Computed values

DFT (PBEsol) gives an O substitutional on F in K2PdF4 (space group P4/mmm) (substituted fraction x = 1/16) a substitution energy E_sub of 2.64 eV. HSE06 hybrid DFT predicts that a Sb substitutional on Sn in Y4CSn2 (space group I4/mmm) (substituted fraction x = 1/10) has a substitution energy E_sub of -0.54 eV. r2SCAN meta-GGA predicts that the (100) facet of HfRu2Si2 (space group I4/mmm) (8.1 Å slab) has a work function φ of 4.79 eV. HISS predicts that a (10-10)-oriented film of TaCrGe (about 12 Å thick, orientation given in the ordered crystal's axes, with zirconium in place of the outermost tantalum) (remark: doubtful) has a work function φ of 3.98 eV. r2SCAN meta-GGA gives neutral H in an interstitial position in YbMgGe (space group Pnma) (24-atom supercell) (remark: doubtful) a DOS within ~0.4 eV of EF of 4.858 states/eV per atom. DFT (PBEsol) gives Hf substituting for Zr (8-fold site) in Zr5CuSb3 (space group P63/mcm) (1 in 20) a DOS within ~0.4 eV of EF of 0.592 states/eV per atom. WC gives an Al substitutional on Ni (14-fold site) in Ni2Ge (space group P63/mmc) (Al doping level: 25%) a DOS within ~0.4 eV of EF of 0.376 states/eV per atom. MS-PBEl gives a neutral O-site vacancy in LaYO3 (space group P-6m2) (30-atom cell, μi = μi(pure element)) (remark: doubtful: it includes the strain energy of another functional's geometry) a formation energy of 6.07 eV. r2SCAN meta-GGA gives the (001) facet of Ba2Mg2ScBi4 (space group C2/m) (21.6 Å slab) a DOS within ~0.2 eV of EF of 0.243 states/eV per atom. DFT (PBEsol) gives a neutral C-site vacancy (next to 3 Nb and 3 Ta) in Ti2TaNbC2 (space group P3m1) (48-atom cell, μi = μi(pure element)) a formation energy of 2.63 eV. PET-OMat-S (machine-learned potential) gives Zr3PtPd2Al3 (space group P-62m) (remark: doubtful: it relaxed to a cell whose proportions differ from the given one's by over 8%) a volume of 17.9 Å3/atom. DFT (PBEsol) predicts that the (010) facet of CaPdGe (space group P21/c) (8.6 Å slab) has a work function φ of 3.49 eV. r²SCAN+D3(BJ) predicts that a neutral H vacancy in Li2HOCl (space group P4mm) (40-atom cell) has a net spin magnetic moment per cell of 1 μB and a highest spin moment of any atom of 0.821 μB. GFN1-xTB (tight binding) gives Ga3AlP3As (space group Pm) a shear modulus (VRH average) of 35.58 GPa, an isotropic Young's modulus in the Voigt–Reuss–Hill (VRH) scheme of 90.69 GPa, a Poisson's ratio (Hill) of 0.275, an empirically predicted hardness HV of 5.372 GPa, a polycrystalline P-wave velocity of 5.533 km s⁻¹ and a transverse acoustic velocity vT in polycrystalline form of 3.085 km s⁻¹. DFT (PBEsol) predicts that a neutral Mg vacancy (next to 10 Mg and 2 Sn) in Mg14YSn (space group P-6m2) (32-atom cell) has a DOS within ~0.4 eV of EF of 0.531 states/eV per atom. r2SCAN meta-GGA gives the (001) facet of Hf3CoGe2 (space group Pnma) (5.1 Å slab) a DOS within ~0.2 eV of EF of 0.788 states/eV per atom. HSE06 hybrid DFT predicts that the (110) facet of Pd5Cu4 (space group I4/mmm) (22.7 Å slab) (remark: doubtful: it includes the strain energy of another functional's geometry) has a surface energy γ of 1.44 J m-2. DFT (PBEsol) predicts that a neutral Ti antisite on the Ga site in Ti3GaC (space group Cmmm) (30-atom cell, μi = μi(pure element)) has a formation energy of 1.38 eV. r²SCAN+SOC gives rock-salt USb a DOS within ~0.4 eV of EF of 1.333 states/eV per atom, a highest spin moment of any atom of 2.464 μB and a maximum absolute site-resolved orbital moment m_orb of 1.599 μB. When it is measured, the ordered moment is 2.82 μB (rock-salt, for U, neutron scattering). DFT-LDA predicts that ScAuAgGa (space group F-43m) (remark: doubtful: it includes the strain energy of another functional's geometry) has a formation enthalpy of -0.51 eV per atom. HISS gives a (110) film of In2Te (about 12 Å thick) (remark: doubtful: this k-mesh is coarse for a metal) a work function φ of 4.57 eV. r²SCAN+rVV10 predicts that the (001) facet of Zr2CrN3 (space group Immm) (9.3 Å slab) has a magnetization M of 0.54 μB/atom. r²SCAN+D3(BJ)+SOC predicts that a neutral W-site vacancy in A15 W3Si (32-atom simulation cell, Si-rich chemical potentials) has a formation energy of 1.81 eV. DFT (PBEsol) predicts that the (11-20) facet of anti-CdI2-type CTa2 (6.2 Å slab) has a DOS within ~0.2 eV of EF of 0.973 states/eV per atom.